Simulation summary

[r2SCAN with semicore states] low-density amorphous InGaZnO4 (5.24 g/cm³), In atom (bonded to 5 O at 2.05 to 2.20 Å) (the higher in coupling of 2 such), no defects, quench #1 (remark: such values missed their lab check, which had only other elements; a learned potential made the glass): QCC C_Q for In-115 = 194 MHz
[LAK on r2SCAN geometries] amorphous phase of In-Ga-Zn-O with 3:1:2 cation stoichiometry, In atom (bonded to 5 O; 3.98 Å from the defect) at interstitial H (charge +1; as a hydroxyl; nearest metals Ga at 2.7 Å, In at 2.8 Å, In at 2.8 Å, In at 2.8 Å and Zn at 2.9 Å) (remark: such values missed their lab check, which had only other elements; a learned potential made the glass; includes a lasting rearrangement of the glass): QCC C_Q for In-115 = -179 MHz
[LAK on r2SCAN geometries] amorphous phase of In-Ga-Zn-O with 2:2:1 cation stoichiometry, In atom (bonded to 6 O; 3.88 Å from the defect) at interstitial H (charge -1; as H on metal; nearest metals Ga at 1.5 Å, Ga at 2.5 Å, In at 2.6 Å, In at 3.0 Å and In at 3.1 Å) (remark: such values missed their lab check, which had only other elements; a learned potential made the glass; usually not the lowest form at this charge; includes a lasting rearrangement of the glass): QCC C_Q for In-115 = 197 MHz
[LAK on r2SCAN geometries] amorphous In-Zn-O with In:Zn = 1:1, In atom (bonded to 5 O; 3.52 Å from the defect) at interstitial H (charge +1; as a hydroxyl; nearest metals Zn at 2.5 Å, In at 2.6 Å, In at 2.6 Å, Zn at 2.6 Å and Zn at 2.9 Å) (remark: such values missed their lab check, which had only other elements; a learned potential made the glass; includes a lasting rearrangement of the glass): QCC C_Q for In-115 = -98 MHz
[HSE06 on r2SCAN geometries] amorphous phase of In-Ga-Zn-O with 4:1:1 cation stoichiometry, In atom (bonded to 5 O; to 6 O without the defect; 3.98 Å from the defect) at an O vacancy holding two H (charge +2; as one H on metal and a hydroxyl; the missing O was bonded to 3 In and 1 Ga; nearest metals In at 2.2 Å, In at 2.2 Å, In at 2.3 Å, Ga at 2.4 Å and In at 3.1 Å) (remark: such values missed their lab check, which had only other elements; a learned potential made the glass; the sign means little, as η is near 1): QCC C_Q for In-115 = 248 MHz
[r2SCAN] amorphous phase of In-Ga-Zn-O with 2:1:1 cation stoichiometry, In atom (bonded to 5 O at 2.11 to 2.18 Å), no defects, quench #4 (remark: such values missed their lab check, which had only other elements; a learned potential made the glass): QCC C_Q for In-115 = 270 MHz, ηQ = 0.61
[r2SCAN] amorphous In-Ga oxide (In:Ga = 3:1), In atom (bonded to 6 O; 3.21 Å from the defect) at an O vacancy (charge 0; the missing O was bonded to 1 In and 2 Ga; nearest metals Ga at 1.6 Å, Ga at 1.9 Å, In at 2.0 Å, Ga at 3.2 Å and In at 3.2 Å) (remark: such values missed their lab check, which had only other elements; a learned potential made the glass): QCC C_Q for In-115 = -267 MHz, ηQ = 0.45
[HSE06 on r2SCAN geometries] amorphous phase of In-Ga-Zn-O with 3:1:1 cation stoichiometry, In atom (bonded to 6 O; 3.88 Å from the defect) at an O vacancy holding one H (charge +1; as H on metal; the missing O was bonded to 1 In and 3 Zn; nearest metals Zn at 2.0 Å, Zn at 2.1 Å, Zn at 2.4 Å, In at 2.5 Å and In at 3.0 Å) (remark: such values missed their lab check, which had only other elements; a learned potential made the glass; the sign means little, as η is near 1): QCC C_Q for In-115 = -191 MHz
[HSE06 on r2SCAN geometries] amorphous phase of In-Ga-Zn-O with 10:1:1 cation stoichiometry, In atom (bonded to 6 O; 3.67 Å from the defect) at interstitial H (charge -1; as H on metal; nearest metals In at 1.8 Å, In at 2.1 Å, In at 2.8 Å, In at 2.8 Å and In at 2.8 Å) (remark: such values missed their lab check, which had only other elements; a learned potential made the glass; usually not the lowest form at this charge; the sign means little, as η is near 1): QCC C_Q for In-115 = -189 MHz
[r2SCAN with semicore states] amorphous In-Ga-Zn oxide (In:Ga:Zn = 4:2:3), In atom (bonded to 6 O at 2.13 to 2.53 Å), defect-free, quenched sample 3 (remark: such values missed their lab check, which had only other elements; a learned potential made the glass): QCC C_Q for In-115 = -200 MHz
[LAK on r2SCAN geometries] amorphous In-Ga-O with In:Ga = 1:2, In atom (bonded to 5 O; 2.67 Å from the defect) at an O vacancy holding one H (charge -1; as H on metal; the missing O was bonded to 2 In and 2 Ga; nearest metals Ga at 1.9 Å, Ga at 2.4 Å, In at 2.5 Å, In at 2.6 Å and In at 2.7 Å) (remark: such values missed their lab check, which had only other elements; a learned potential made the glass; metals trap two of the electrons, and in HSE06 such forms are almost never as stable as charge +1): QCC C_Q for In-115 = 468 MHz
[r2SCAN] glassy In2O3, In atom (bonded to 6 O at 2.05 to 2.25 Å), no defects, quench #4 (remark: such values missed their lab check, which had only other elements; a learned potential made the glass; the sign means little, as η is near 1): QCC C_Q for In-115 = 167 MHz, ηQ = 0.96